single layer of MoS2, one impact of a neutral 5 eV Cl atom, incident along the normal, on a line that passes 1.44 Å from S at the top and 1.89 Å from S at the top, slab at 0 K
functional: r²SCAN molecular dynamics
remark: one trajectory, not a mean
maximum penetration depth of Cl below the topmost surface atom (negative if above it): -1.01 angstrom
projectile–Mo distance of closest approach: 2.99 angstrom
projectile–S distance of closest approach: 1.79 angstrom
energy of the most energetic S recoil in the target: 0.87 eV
energy of the most energetic Mo recoil in the target: 0.54 eV